HSE06 ΔSCF on r2SCAN+rVV10 geometries gives an O atom (in Cl2H2MoNO; bonded to Mo) of the adsorbed product of the step O-MoOCl3* + NH3 → O-MoOCl2(NH2)* + HCl (earlier: MoOCl4 binds at O-H and loses Cl as HCl) on α-cristobalite SiO2(101) with 4.9 single silanols per nm² (coverage 0.61 per nm²) (remark: not checked against measurements; the product may have lower forms) a core-level O 1s binding-energy shift (relative to O bonded to Mo in gaseous MoOCl4) of -1.04 eV. HSE06 ΔSCF gives an O atom (bonded to 2 Si at 1.63 to 1.65 Å with an angle of 132°; 3.1 Å from the defect's centre; 1.4 Å into the amorphous SiO2 from the interface) at a Si dangling bond (backed by three Si, a centre of the Pb family) (charge 0; spin moment 1 μB; 0.9 Å into the Si from the interface) in a stack of SiO2 on Si(001) under 1.5% biaxial tension (remark: atoms' shifts narrowly missed their lab check; one small model of the interface; the mean of any spin-split line) a core-level O 1s binding-energy shift (relative to the mean line inside the amorphous SiO2 without the defect) of -0.87 eV. RPBE ΔSCF on r2SCAN+rVV10 geometries gives an O atom (bonded to C and Al, and to 2 Mo of the surface) of intact adsorbed AlMe2(OiPr) on pristine molybdenum (110) substrate (surface coverage 0.89 nm⁻²) (remark: not checked against measurements; at best metastable, as a reacted form is lower) a core-level O 1s binding-energy shift (relative to O bonded to C and Al in gaseous AlMe2(OiPr), after adding the adsorbate-free surface's work function) of -0.19 eV. r2SCAN ΔSCF predicts that an O atom (bonded to 3 Hf at 2.02 to 2.07 Å; 4.0 Å into the amorphous HfO2 from the electrode's outer plane) in a stack of amorphous HfO2 layer between (110)-oriented tungsten electrodes with an additional 6.2 oxygen atoms per square nanometre (remark: atoms' shifts narrowly missed their lab check; one small model of the interface; the stack has a lower, rebuilt form; the shift's zero is unsure by a few tenths of an eV) has a core-level O 1s binding-energy shift (relative to the mean line 3 to 5.5 Å from the metal in the amorphous HfO2) of 0.10 eV. LAK ΔSCF on r2SCAN geometries predicts that an O atom (neighbours Ga at 1.83 Å (which has 4 O), Ga at 1.87 Å (4 O), In at 2.30 Å (6 O)) in amorphous multicomponent oxide with In, Ga and Zn cations in a mole ratio of 1:3:2 (melt-quench model no. 3, without defects) (remark: not checked against measurements; a learned potential made the glass) has a core-level O 1s binding-energy shift (relative to its element's mean in the defect-free film) of 0.10 eV. HSE06 ΔSCF on r2SCAN geometries predicts that an O atom (neighbours Ga at 1.89 Å (which has 4 O), Zn at 1.91 Å (4 O), In at 2.13 Å (5 O); 2.3 Å from the defect) at an O vacancy (charge +2; the missing O was bonded to 1 In, 1 Ga and 1 Zn; nearest metals In at 2.3 Å, Zn at 2.5 Å, Ga at 2.7 Å, In at 3.4 Å and In at 3.5 Å) in amorphous multicomponent oxide with In, Ga and Zn cations in a mole ratio of 1:1:4 (remark: not checked against measurements; a learned potential made the glass; without the cell's charged background, about 0.2 eV higher per unit of positive charge) has a core-level O 1s binding-energy shift (relative to its element's mean in the defect-free film) of 0.16 eV. PBEsol ΔSCF on r2SCAN+rVV10 geometries predicts that an O atom (bonded to H and O) of intact adsorbed H2O2 on bare Rh(111) (coverage 1.01 per nm²) (remark: not checked against measurements; at best metastable, as a reacted form is lower) has a core-level O 1s binding-energy shift (relative to O bonded to H and O in gaseous H2O2, after adding the adsorbate-free surface's work function) of -4.06 eV. RPBE ΔSCF on r2SCAN+rVV10 geometries predicts that an O atom (bonded to C) of intact adsorbed CO on clean (010) face of orthorhombic NiSi (Pnma, shortest axis b) (surface coverage 0.89 nm⁻²) (remark: not checked against measurements; the thin slab distorts; the surface is metastable, as it has a lower form) has a core-level O 1s binding-energy shift (relative to O bonded to C in gaseous CO, after adding the adsorbate-free surface's work function) of -5.30 eV. HSE06 ΔSCF predicts that an O atom (bonded to 1 Ga at 1.78 Å and 2 Zn at 1.95 to 1.96 Å; 4.0 Å from the defect's centre; 1.3 Å into the amorphous InGaZnO4 from the interface) at an O vacancy with added N (charge +2; spin moment 1 μB; 2.6 Å into the amorphous InGaZnO4 from the interface) in a stack of amorphous InGaZnO4 capped with amorphous Al2O3 (remark: atoms' shifts narrowly missed their lab check; one small model of the interface; the mean of any spin-split line; includes a wider rearrangement of the stack; atoms move off their sites) has a core-level O 1s binding-energy shift (relative to the mean line inside the amorphous InGaZnO4 without the defect) of 0.74 eV. r2SCAN ΔSCF on HSE06 geometries predicts that an O atom (bonded to 3 Ga at 1.85 to 1.95 Å; 6.0 Å into the β-Ga2O3 from the interface) in a stack of amorphous SiO2 on β-Ga2O3(-201) (remark: atoms' shifts narrowly missed their lab check; one small model of the interface) has a core-level O 1s binding-energy shift (relative to the mean line inside the β-Ga2O3) of -0.25 eV. r2SCAN ΔSCF gives an O atom (neighbours Ga at 1.87 Å (which has 4 O), Ga at 2.01 Å (5 O), Ga at 2.09 Å (5 O), In at 2.34 Å (6 O); 2.43 Å from the defect) at interstitial H (charge -1; as H on metal; nearest metals Ga at 1.7 Å, In at 2.3 Å, Ga at 2.5 Å, In at 2.8 Å and In at 3.1 Å) in a-In-Ga-O (cation ratio In:Ga = 1:5) (remark: not checked against measurements; a learned potential made the glass; usually not the lowest form at this charge; without the cell's charged background, about 0.2 eV higher per unit of positive charge) a core-level O 1s binding-energy shift (relative to its element's mean in the defect-free film) of -0.40 eV. r2SCAN ΔSCF predicts that a hydroxyl's O at interstitial H (charge +1) in a-In-Ga-O (cation ratio In:Ga = 2:1) (remark: a learned potential made the glass; without the cell's charged background, about 0.2 eV higher per unit of positive charge; some sites include a lasting rearrangement of the glass) has a core-level O 1s binding-energy shift (relative to its element's mean in the defect-free film, mean over 8 sites) of 1.58 eV, a core-level O 1s binding-energy shift (relative to its element's mean in the defect-free film, lowest of 8 sites) of 1.12 eV, a core-level O 1s binding-energy shift (relative to its element's mean in the defect-free film, highest of 8 sites) of 2.08 eV, a core-level O 1s binding-energy shift (relative to its element's mean in the defect-free film, mean over the 3 sites where it's bonded to 3 In) of 1.62 eV and a core-level O 1s binding-energy shift (relative to its element's mean in the defect-free film, mean over the 3 sites where it's bonded to 1 In and 2 Ga) of 1.80 eV. LAK ΔSCF on r2SCAN geometries gives an O atom (neighbours Ga at 1.83 Å (which has 5 O), Ga at 1.86 Å (4 O), Zn at 2.06 Å (5 O)) in amorphous multicomponent oxide with In, Ga and Zn cations in a mole ratio of 1:4:1 (melt-quench model no. 1, without defects) (remark: not checked against measurements; a learned potential made the glass) a core-level O 1s binding-energy shift (relative to its element's mean in the defect-free film) of -0.25 eV. r2SCAN ΔSCF predicts that an O atom (neighbours Ga at 1.84 Å (which has 4 O), Zn at 2.01 Å (4 O), Zn at 2.08 Å (4 O), Zn at 2.10 Å (4 O); 2.9 Å from the defect) at interstitial H (charge -1; as H on metal; nearest metals Zn at 1.6 Å, In at 1.9 Å, Zn at 2.9 Å, In at 3.1 Å and Ga at 3.2 Å) in InGaZnO4 (amorphous, quench rate = 270 K/ps) (remark: not checked against measurements; a learned potential made the glass; usually not the lowest form at this charge; without the cell's charged background, about 0.2 eV higher per unit of positive charge) has a core-level O 1s binding-energy shift (relative to its element's mean in the defect-free film) of 0.30 eV. r2SCAN ΔSCF gives Al on Ga's site next to interstitial O in β-Ga2O3 (space group C2/m) (charge 0, on the Ga site with 6 O at 1.94 to 2.07 Å and the O site with 3 Ga at 1.84 to 1.94 Å, atom: O with 1 O at 1.46 Å and 1 Ga at 1.92 Å, part of the defect) (remark: such values missed their lab check) a core-level O 1s binding-energy shift (relative to the mean over O's sites in the perfect crystal) of 1.10 eV, an initial-state part of the O 1s shift (relative to the mean over O's sites in the perfect crystal) of 0.97 eV and a final-state (screening) part of the O 1s shift (relative to the mean over O's sites in the perfect crystal) of 0.13 eV. r2SCAN ΔSCF on r2SCAN+rVV10 geometries gives an O atom (bonded to H and C, and to W of the surface) of intact adsorbed EtCOOH on pristine tungsten (110) substrate (surface coverage 0.88 nm⁻²) (remark: not checked against measurements) a core-level O 1s binding-energy shift (relative to O bonded to H and C in gaseous EtCOOH, after adding the adsorbate-free surface's work function) of -1.79 eV, an initial-state part of the O 1s shift (relative to O bonded to H and C in gaseous EtCOOH, after adding the adsorbate-free surface's work function) of 1.49 eV and a final-state (screening) part of the O 1s shift (relative to O bonded to H and C in gaseous EtCOOH, after adding the adsorbate-free surface's work function) of -3.28 eV. r2SCAN ΔSCF predicts that an O atom (neighbours Ga at 1.80 Å (which has 4 O), Zn at 1.96 Å (4 O), Zn at 1.96 Å (4 O)) in amorphous In-Ga-Zn oxide (In:Ga:Zn = 1:1:2) (defect-free, quenched sample 2) (remark: not checked against measurements; a learned potential made the glass) has a core-level O 1s binding-energy shift (relative to its element's mean in the defect-free film) of -0.03 eV. r2SCAN ΔSCF gives a W–O defect pair (W_Hf–O_i) in monoclinic hafnium oxide (charge 0, atom: O with 1 W at 1.97 Å, 2 Hf at 2.22 to 2.28 Å and 4 O at 2.26 to 2.51 Å, part of the defect) (remark: such values missed their lab check) a core-level O 1s binding-energy shift (relative to the mean over O's sites in the perfect crystal) of -0.47 eV, an initial-state part of the O 1s shift (relative to the mean over O's sites in the perfect crystal) of 0.02 eV and a final-state (screening) part of the O 1s shift (relative to the mean over O's sites in the perfect crystal) of -0.49 eV. r2SCAN ΔSCF gives P incorporated on the Al sublattice (P_Al) in α-alumina (charge +2, atom: O with 1 P at 1.69 Å and 3 Al at 1.96 to 2.24 Å, 1.7 Å from the defect) (remark: such values missed their lab check) a core-level O 1s binding-energy shift (relative to the perfect crystal) of 1.68 eV, an initial-state part of the O 1s shift (relative to the perfect crystal) of 1.90 eV and a final-state (screening) part of the O 1s shift (relative to the perfect crystal) of -0.22 eV. PBEsol ΔSCF on HSE06 geometries gives an O atom (bonded to 2 Al at 1.72 to 1.74 Å with an angle of 149°; 1.6 Å from the defect's centre; 5.1 Å into the amorphous Al2O3 from the interface) at an O vacancy (charge +2; 4.5 Å into the amorphous Al2O3 from the interface) in a stack of Al2O3 on cation-terminated In0.5Ga0.5As(001) (remark: atoms' shifts narrowly missed their lab check; one small model of the interface; the alloy is an ordered stand-in) a core-level O 1s binding-energy shift (relative to the same atom without the defect) of 0.59 eV, an initial-state part of the O 1s shift (relative to the same atom without the defect) of 0.65 eV and a final-state (screening) part of the O 1s shift (relative to the same atom without the defect) of -0.06 eV. PBEsol ΔSCF on r2SCAN geometries predicts that a Zn–H defect pair (Zn_Sn–H_i) in rutile tin dioxide (charge -1, atom: O with 1 H at 0.99 Å, 2 Sn at 2.10 to 2.14 Å and 1 Zn at 2.35 Å, 1.0 Å from the defect) (remark: such values missed their lab check) has a core-level O 1s binding-energy shift (relative to the perfect crystal) of 1.07 eV. HSE06 ΔSCF on r2SCAN geometries gives an O atom (neighbours Zn at 1.97 Å (which has 4 O), Zn at 2.04 Å (4 O), Zn at 2.11 Å (4 O), In at 2.11 Å (5 O)) in amorphous In-Zn oxide (In:Zn = 1:5) (defect-free, quenched sample 2) (remark: not checked against measurements; a learned potential made the glass) a core-level O 1s binding-energy shift (relative to its element's mean in the defect-free film) of 0.60 eV. HSE06 ΔSCF on r2SCAN geometries gives an O atom (neighbours Zn at 1.90 Å (which has 4 O), Zn at 1.91 Å (4 O), Zn at 1.93 Å (4 O); 2.64 Å from the defect) at interstitial H (charge -1; as H on metal; nearest metals Zn at 1.6 Å, Zn at 1.7 Å, Zn at 2.2 Å, Zn at 2.8 Å and Zn at 3.2 Å) in a-Ga-Zn-O (cation ratio Ga:Zn = 1:5) (remark: not checked against measurements; a learned potential made the glass; usually not the lowest form at this charge; includes a lasting rearrangement of the glass; without the cell's charged background, about 0.2 eV higher per unit of positive charge) a core-level O 1s binding-energy shift (relative to its element's mean in the defect-free film) of -0.96 eV. r2SCAN ΔSCF gives an O atom (bonded to 2 Zr at 1.99 to 2.16 Å and 1 Ti at 2.03 Å; 2.0 Å into the amorphous ZrO2 from the electrode's outer plane) in a stack of a-ZrO2 between two TiN(001) contacts (remark: atoms' shifts narrowly missed their lab check; one small model of the interface; the stack has a lower, rebuilt form; the shift's zero is unsure by a few tenths of an eV) a core-level O 1s binding-energy shift (relative to the mean line 3 to 5.5 Å from the metal in the amorphous ZrO2) of -0.38 eV.